Simulation summary

Within DFT-HSE06, Fe2Mn3O24P6W (P1, No. 1) is found to have a largest absolute integrated magnetization in any Mn atomic sphere of 4.18 μB and a largest absolute integrated magnetization in any Fe atomic sphere of 4.12 μB.
NbO6SnYb2 (C2/m, No. 12) was studied in DFT-HSE06, where its largest absolute integrated magnetization in any Yb atomic sphere equals 0.74 μB.